Computed values

With LAK on r2SCAN geometries, we obtain for an O atom (bonded to 1 In and 2 Ga; 3.91 Å from the defect) at an O vacancy holding one H (charge +1; as H on metal; the missing O was bonded to 2 In and 1 Ga; nearest metals Ga at 1.7 Å, In at 2.1 Å, Zn at 3.3 Å, In at 3.4 Å and In at 3.6 Å) in underdense amorphous InGaZnO4 of density 4.75 g/cm³ (remark: such values missed their lab check; a learned potential made the glass; includes a lasting rearrangement of the glass) a ¹⁷O C_Q of 3.63 MHz.
With LAK on r2SCAN geometries, we obtain for an O atom (bonded to 1 In and 3 Zn; 2.81 Å from the defect) at interstitial H (charge -1; as H on metal; nearest metals Zn at 1.7 Å, Zn at 1.8 Å, In at 2.7 Å, Zn at 2.7 Å and Zn at 2.9 Å) in amorphous In-Zn-O with In:Zn = 1:3 (remark: such values missed their lab check; a learned potential made the glass; usually not the lowest form at this charge) a ¹⁷O C_Q of 1.59 MHz.
Calculations on an O atom (bonded to 2 In and 1 Ga; 2.90 Å from the defect) at interstitial H (charge -1; as a hydroxyl; nearest metals In at 2.6 Å, Ga at 2.7 Å, In at 2.8 Å, In at 2.9 Å and In at 2.9 Å) in amorphous In-Ga-Zn oxide (In:Ga:Zn = 2:2:1) with HSE06 on r2SCAN geometries (remark: such values missed their lab check; a learned potential made the glass; the structure isn't a minimum in HSE06; metals trap two of the electrons, and in HSE06 such forms are almost never as stable as charge +1; includes a lasting rearrangement of the glass) yield a ¹⁷O C_Q of 5.06 MHz.
With HSE06 on r2SCAN geometries, we obtain for an O atom (bonded to 2 Ga and 2 Zn; 3.75 Å from the defect) at interstitial H (charge -1; as a hydroxyl; nearest metals In at 2.6 Å, In at 2.7 Å, In at 2.8 Å, In at 2.8 Å and Zn at 3.1 Å) in amorphous 4:2:3 indium-gallium-zinc oxide (remark: such values missed their lab check; a learned potential made the glass; it may ionize in a larger cell; metals trap two of the electrons, and in HSE06 such forms are almost never as stable as charge +1; includes a lasting rearrangement of the glass) a ¹⁷O C_Q of -2.53 MHz.
With r2SCAN, we obtain for an O atom (bonded to 1 In and 2 Zn; 3.93 Å from the defect) at interstitial H (charge +1; as a hydroxyl; nearest metals Zn at 2.4 Å, Zn at 2.5 Å, Zn at 2.5 Å, Zn at 2.6 Å and Zn at 2.7 Å) in amorphous In-Zn oxide (In:Zn = 1:5) (remark: such values missed their lab check; a learned potential made the glass; includes a lasting rearrangement of the glass; the sign means little, as η is near 1) a ¹⁷O C_Q of -3.26 MHz and a quadrupolar asymmetry parameter ηQ of 0.98.
Calculations on an O atom (bonded to 1 In and 3 Zn at 1.99 to 2.20 Å) in amorphous In-Ga-Zn oxide (In:Ga:Zn = 2:1:2) (defect-free, quenched sample 1) with r2SCAN (remark: such values missed their lab check; a learned potential made the glass) yield a ¹⁷O C_Q of -1.45 MHz and a quadrupolar asymmetry parameter ηQ of 0.42.
Calculations on an O atom (bonded to 4 In; 3.59 Å from the defect) at an O vacancy (charge +2; the missing O was bonded to 3 In; nearest metals In at 1.9 Å, In at 2.1 Å, In at 2.6 Å, Zn at 2.9 Å and Zn at 3.3 Å) in amorphous In-Zn-O with In:Zn = 1:1 with r2SCAN (remark: such values missed their lab check; a learned potential made the glass) yield a ¹⁷O C_Q of -2.49 MHz and a quadrupolar asymmetry parameter ηQ of 0.60.
With LAK on r2SCAN geometries, we obtain for an O atom (bonded to 4 Zn; 3.22 Å from the defect) at an O vacancy (charge 0; the missing O was bonded to 1 In, 1 Ga and 2 Zn; nearest metals Ga at 1.6 Å, Zn at 1.7 Å, In at 2.4 Å, Zn at 2.6 Å and Zn at 3.3 Å) in amorphous In-Ga-Zn oxide (In:Ga:Zn = 1:1:4) (remark: such values missed their lab check; a learned potential made the glass) a ¹⁷O C_Q of -2.58 MHz.
Calculations on an O atom (bonded to 3 In and 1 Zn at 2.10 to 2.20 Å) in amorphous In-Ga-Zn oxide (In:Ga:Zn = 10:1:1) (defect-free, quenched sample 1) with r2SCAN (remark: such values missed their lab check; a learned potential made the glass) yield a ¹⁷O C_Q of -1.91 MHz and a quadrupolar asymmetry parameter ηQ of 0.66.
With HSE06 on r2SCAN geometries, we obtain for an O atom (bonded to 3 Ga; 3.05 Å from the defect) (the lower in coupling of 2 such) at an O vacancy holding one H (charge +1; as H on metal; the missing O was bonded to 2 Ga and 2 Zn; nearest metals Ga at 1.9 Å, Zn at 2.0 Å, Zn at 2.3 Å, Ga at 2.4 Å and Ga at 3.2 Å) in amorphous Ga-Zn oxide (Ga:Zn = 5:1) (remark: such values missed their lab check; a learned potential made the glass; the sign means little, as η is near 1) a ¹⁷O C_Q of -5.67 MHz.
With r2SCAN, we obtain for an O atom (bonded to 4 Zn; 3.55 Å from the defect) at interstitial H (charge +1; as a hydroxyl; nearest metals Zn at 2.4 Å, Zn at 2.6 Å, Zn at 2.6 Å, Zn at 3.0 Å and Ga at 3.0 Å) in amorphous Ga-Zn-O with Ga:Zn = 1:5 (remark: such values missed their lab check; a learned potential made the glass) a ¹⁷O C_Q of 3.45 MHz and a quadrupolar asymmetry parameter ηQ of 0.75.
Calculations on an O atom (bonded to 2 In and 2 Ga at 1.86 to 2.20 Å) in amorphous In-Ga-O with In:Ga = 1:2 (pristine, quenched model 1) with r2SCAN (remark: such values missed their lab check; a learned potential made the glass) yield a ¹⁷O C_Q of -2.68 MHz and a quadrupolar asymmetry parameter ηQ of 0.54.